free-standing (100) slab of tetragonal (P42/nmc) ZrO<sub>2</sub> with 8 cation layers, orientation given for a 3.6 × 3.6 × 5.2 Å bulk cell, top and bottom each with 1 × (O exchanged for 2 F) per 37 Å² | r²SCAN+rVV10 (remark: not checked against measurements; it may have no barrier to the lower form; only metastable) | average cation Bader charge in cation layer 1 from the surface (averaged over both surfaces): 2.67 e | average cation Bader charge in cation layer 2 from the surface (averaged over both surfaces): 2.69 e | average cation Bader charge in cation layer 3 from the surface (averaged over both surfaces): 2.68 e | average cation Bader charge in cation layer 4 from the surface (averaged over both surfaces): 2.69 e